Calculated properties

| Crystal | Space group | Case | Method | Remark | Result |
|---|---|---|---|---|---|
| freestanding polar orthorhombic (Pmn2_1) HfO2 (011) slab with 5 cation layers | - | indexed on a 3.4 × 5.1 × 3.8 Å cell, with 1 × (OH⁻ added on the positive face and H⁺ added on the negative face) per 43 Å² cell, faces named by its polarization as cut | one-shot HSE06 on r2SCAN+rVV10 orbitals and geometries | not checked against measurements | bulk energy of the parent phase with respect to monoclinic P21/c bulk 136.2 meV per cation |
| am-InGaZnO4 | - | O atom (neighbours Ga at 1.84 Å (which has 4 O), In at 2.06 Å (4 O), In at 2.22 Å (6 O); 2.46 Å from the defect) at an O vacancy (charge +2; the missing O was bonded to 2 In and 1 Ga; nearest metals Ga at 2.1 Å, In at 2.5 Å, In at 2.5 Å, Ga at 2.6 Å and Ga at 3.3 Å), convolved with a 1 eV broadening function, energies calibrated on the observed peak of ZnO | r2SCAN with half a core hole | not checked against measurements; a learned potential made the glass | oxygen K-edge photoabsorption cross section at peak 1 of 2 1.07 Mb; absolute height of the 2nd of 2 peaks in the oxygen K-edge absorption spectrum 0.75 Mb |
| a-InGaO (In:Ga = 1:1) | - | O atom (bonded to 3 In and 1 Ga; 3.99 Å from the defect) at an O vacancy (charge 0; the missing O was bonded to 1 In and 2 Ga; nearest metals Ga at 1.7 Å, Ga at 1.7 Å, In at 2.5 Å, In at 2.9 Å and Ga at 3.2 Å) | r2SCAN meta-GGA | such values missed their lab check; a learned potential made the glass | ¹⁷O NMR quadrupolar coupling parameter C_Q -1.69 MHz; quadrupolar asymmetry parameter η_Q 0.62 |
| CH3CH2OH* → CH3CHOH* + H* on Mo(110) precovered with 10.7 F/nm² | - | lateral cell area: 1.12 nm² | rev-vdW-DF2 | not checked against measurements; the layer rearranges into a higher form than its reference, and a lower one may exist; the layer has a lower arrangement that the search missed | energy of reaction with all species adsorbed separately 0.24 eV |
| SiO2 (amorphous, dried, strained exposed Si, 1.4 free OH/nm²) | - | reaction HfCp(NMe2)3 → Hf(C5H5)(NMe2)2* + NMe2* (opening one of the surface's Si-O bonds; HfCp(NMe2)3 = (cyclopentadienyl)tris(dimethylamido)hafnium), slab cell with a surface area of 1.45 nm² | optB88-vdW//r2SCAN+rVV10 | r2SCAN+rVV10 missed its lab check on barriers; a lower path may exist; an unconfirmed saddle; one patch of a glass that a learned potential made; the slab has a lower form | transition-state level, with the zero of energy at the separated reactants -2.36 eV |
| β-Si3N4(0001) with 6.0 NH2 and 6.0 NH per nm² | - | reaction N-SiH3* + N → N-SiH2* + NH (hydrogen abstraction by a radical; following N-H* + SiH3(NiPr2) → N-SiH3* + HNiPr2; the grafted Si is bonded to one NH of the surface), 1.50 nm² cell | r2SCAN+rVV10 | not checked against measurements; no other adsorption site was searched | binding energy of the reactant to the surface (negative if bound) -0.12 eV |
| TaCoB2 | Pnma | crystal structure from r2SCAN, cell edges b, a, c in order of increasing length | r2SCAN + SOC + Boltzmann transport with a constant relaxation time | the same calculation in r2SCAN missed its lab check on Hall coefficients for a constant mean free path; a component's sign depends on the scattering that is assumed | initial slope dρ_H/dB of the ordinary Hall resistivity for B ∥ a at 295 K (negative if electron-like) 2.57 ×10⁻¹⁰ m³/C; ordinary R_H (B ∥ b, B → 0, 295 K) 2.99 ×10⁻¹⁰ m³/C; R_H (ordinary, B → 0, B ∥ c, T = 295 K, negative if electron-like) 0.044 ×10⁻¹⁰ m³/C; ordinary R_H at 295 K (low-field limit, directional average, negative if electron-like) 1.87 ×10⁻¹⁰ m³/C |
| (2×2) phase of fcc-site O on Ir(111) at 1/4 ML coverage | - | Cl atom (in Cl2P; bonded to P) of reacted PCl3 (split into Cl2P (on Ir and O) and Cl (on Ir)), adsorbate coverage of 0.98 per nm² | RPBE ΔSCF on r2SCAN+rVV10 geometries | not checked against measurements; other products may be lower | Cl 2p3/2 BE shift (after adding the work function of the surface without adsorbates, reference: Cl attached to P in PCl3 vapor) -1.79 eV |
| gaseous WO2F2 | - | 10 Pa in a N2 background of 100 Pa | unimolecular rate theory on ωB97M-V//PBE0-D3(BJ) | this method missed its lab check on main-group rates | log10 of an upper bound on the total one-step unimolecular decomposition rate in s⁻¹ at 100 °C -63.0; log10 of an upper bound on the total one-step unimolecular decomposition rate in s⁻¹ at 200 °C -46.2; log10 of an upper bound on the total one-step unimolecular decomposition rate in s⁻¹ at 300 °C -35.4; log10 of an upper bound on the total one-step unimolecular decomposition rate in s⁻¹ at 400 °C -28.0 |
| amorphous MoO3 with 4.1 OH per nm² (a model of molybdenum's native oxide) | - | reaction Ru(dmpd)2 → Ru(dmpd)* + dmpd* (Ru(dmpd)2 = bis(2,4-dimethylpentadienyl)ruthenium), 1.46 nm² cell | rev-vdW-DF2//r2SCAN+rVV10 | not checked against measurements; one patch of a glass that a learned potential made | annealed-surface reaction energy, separated reactants to adsorbed products 0.09 eV |
| aqueous oxidation of the Si-Si bond of Si(OH)3-SiH2BH3⁻ (a cluster model of boron-doped silicon) by H2O2 | - | with 3 extra water molecules treated explicitly, 1 mol L⁻¹ etchant, oxidation via a multistep mechanism | ωB97M-V/SMD//B3LYP-D4 | this method missed its lab check; a lower path may exist | effective activation Gibbs energy at 25 °C (maximum rise above the lowest preceding minimum, reactants included) 125.2 kJ mol⁻¹; log10 of the Eyring rate constant per bond (s⁻¹) at 25 °C and 1 M etchant -9.1; log_10 of the per-bond second-order Eyring rate constant (M⁻¹ s⁻¹) at 25 °C in the dilute limit -9.1 |
| Pca2₁ ZrO2 with Ca on 3.12% and Ta on 6.25% of the cation sites | - | unstressed, one Zr29Ta2CaO64 SQS, uniform polarization inversion, polar → tetragonal → reversed polar | DFT (PBEsol) | the same calculation in r2SCAN+rVV10 missed its lab check; real films switch at far lower fields | intrinsic coercive field for forward switching, from the steepest slope of the energy path 11.1 MV/cm; intrinsic switching field from the maximum slope of the energy path, backward 11.2 MV/cm |
| the aqueous oxidation of the Si-H bond of Si(GeH3)F2-H (a cluster model of SiGe) by HO2⁻ | - | 3 further explicit waters, etchant at 1 mol/L, an alternative to the lowest path found, multistep oxidation | LC-ωPBE-D3(BJ)/SMD//B3LYP-D4 | this method missed its lab check; rough, as a constrained structure stands in for a saddle | effective activation Gibbs energy at 25 °C (maximum rise above the lowest preceding minimum, reactants included) 90.9 kJ mol⁻¹ |
| decomposition of adsorbed CCO to adsorbed CO and adsorbed atomic carbon on the Ru(10-15) surface | - | - | optB88-vdW//rev-vdW-DF2 | not checked against measurements | energy of reaction with all species adsorbed separately -0.40 eV |
| H-terminated Si(110) (apart from the reaction site) | - | loss peak (mostly the Si-H stretch of SiH bonded to three Si; the lower in wavenumber of 2 such) in the infrared difference spectrum (after less before, reacting groups only, field normal to the surface, 20 cm-1 line width) of the step SiH2CH3* → SiH* + CH4(g) (at two bonded surface atoms (Si-SiH2CH3 and Si-H)), A_cell = 1.3 nm² | r2SCAN+rVV10 | not checked against measurements; this method's intensities are noisy on Si and Ge, and weak ones by twofold or more; the product may have lower forms | IR intensity loss per cell (equivalent single line of the same peak height) 5.7 km/mol |
| gas-phase dissociative ionization e⁻ + AlMe2(SiMe3) → AlMe2⁺ + SiMe3 + 2 e⁻ | - | - | r2SCAN-D4//ωB97X-D3(BJ) | not checked against measurements | thermodynamic threshold (T = 0 K) 8.96 eV |
| surface reaction Al(CH3)Br_ads → AlBr_ads + CH3_ads over W(110) | - | - | rev-vdW-DF2 | this method missed its lab check; a bond is so stretched that an adsorbate may be little more than its pieces; the barrier may be far too high, as the path may not begin at the reactant's lowest pose; no saddle, as the path falls straight to the products | proposed-path barrier height above the adsorbed initial state 0.43 eV |
| clean RuAl(110) surface | - | C atom (bonded to H and 2 C, and to Ru of the surface; one of 3 alike) of intact adsorbed pyridine, adsorbate coverage of 1.00 per nm² | PBEsol ΔSCF on r2SCAN+rVV10 geometries | its lab check passed, but had no case like this | C 1s binding energy (referenced to the Fermi level, calibrated to one measured line) 284.29 eV |
| 2D In2S3 monolayer of the α-In2Se3 structure type | - | at +2% biaxial strain, in a form with sixfold metals and the middle anion centred (AbCaB), on the polar form's lattice | DFT-LDA | not checked against measurements | energy relative to the polar phase 67.23 meV per 5-atom cell |
| clean TiN(100) surface | - | reaction [C4H7O]* + Mo(cht)(CO)3 → [C4H7O]Mo(cht)(CO)2* + CO (Mo(cht)(CO)3 = tricarbonyl(cycloheptatriene)molybdenum) at a full inhibitor layer of butanal (bound by butanal → C4H7O* + ½ H2; 5.6 per nm²), slab cell with a surface area of 1.78 nm² | r2SCAN+rVV10 | a spectator ligand has slipped on or left its metal | net Bader charge of the reacting O atom at the TS -1.25 e; net Bader charge of the reacting Mo atom at the TS 1.34 e; net Bader charge of the reacting C atom at the TS 1.18 e |